Calculated properties

Calculations on C6O3N6 (P21) with G0W0 with the Bethe-Salpeter equation (from r2SCAN) yield a lowest zero-momentum exciton energy EX (G0W0/BSE) of 4.07 eV, a theoretical electron–hole binding energy counted in the optical gap E_opt of 1.63 eV and an Eb (lowest singlet exciton, G0W0 QP levels) of 1.63 eV. Calculations on LiBC₂O₆ (C2, monoclinic) with G0W0 with the Bethe-Salpeter equation (from r2SCAN) yield a lowest zero-momentum exciton energy EX (G0W0/BSE) of 6.61 eV and a theoretical electron–hole binding energy counted in the optical gap E_opt of 3.96 eV.